Simulation summary

## titanium trialuminide (I4/mmm, tetragonal), mode I cleavage on (110), D022 structure, cut between atomic planes 1.35 Å apart, with Al outermost on one side and Ti and Al on the other
r2SCAN meta-GGA results
remark: r2SCAN probably overstates the clean faces' magnetism
rigid separation energy (at a rigid opening of 0.15 Å): 0.111 J/m²
rigid separation energy (at a rigid opening of 0.3 Å): 0.376 J/m²
rigid separation energy (at a rigid opening of 0.45 Å): 0.722 J/m²
rigid separation energy (at a rigid opening of 0.6 Å): 1.104 J/m²
rigid separation energy (at a rigid opening of 0.8 Å): 1.618 J/m²
rigid separation energy (at a rigid opening of 1.05 Å): 2.212 J/m²

## silicon (Fd3̄m, cubic), (111) cleavage with F occupying interstitial sites on the fracture plane, 1.95 F per nm² or 1 per 4 primitive cells of the plane, neutral cell, cut between atomic planes 2.36 Å apart
r2SCAN meta-GGA results
rigid separation energy (at a rigid opening of 0.25 Å): 0.227 J/m²
rigid separation energy (at a rigid opening of 0.45 Å): 0.558 J/m²
rigid separation energy (at a rigid opening of 0.65 Å): 0.890 J/m²
rigid separation energy (at a rigid opening of 0.9 Å): 1.277 J/m²
rigid separation energy (at a rigid opening of 1.4 Å): 1.912 J/m²
rigid separation energy (at a rigid opening of 2.2 Å): 2.323 J/m²

## titanium disilicide (Fddd, orthorhombic), mode I cleavage on (001), C54 structure, axes b < a < c, cut between atomic planes 2.13 Å apart, with Ti and Si outermost on both sides
r2SCAN meta-GGA results
rigid separation energy (at a rigid opening of 0.15 Å): 0.165 J/m²
rigid separation energy (at a rigid opening of 0.3 Å): 0.563 J/m²
rigid separation energy (at a rigid opening of 0.45 Å): 1.070 J/m²
rigid separation energy (at a rigid opening of 0.51 Å): 1.284 J/m²
rigid separation energy (at a rigid opening of 0.6 Å): 1.603 J/m²
rigid separation energy (at a rigid opening of 0.8 Å): 2.253 J/m²

## RuSi (Pm-3m), cleavage on the (111) plane, cut between atomic planes 0.84 Å apart, with Ru outermost on one side and Si on the other
r2SCAN meta-GGA results
rigid separation energy (at a rigid opening of 0.15 Å): 0.155 J/m²
rigid separation energy (at a rigid opening of 0.3 Å): 0.516 J/m²
rigid separation energy (at a rigid opening of 0.45 Å): 0.971 J/m²
rigid separation energy (at a rigid opening of 0.6 Å): 1.442 J/m²
rigid separation energy (at a rigid opening of 0.8 Å): 2.016 J/m²
rigid separation energy (at a rigid opening of 1.05 Å): 2.637 J/m²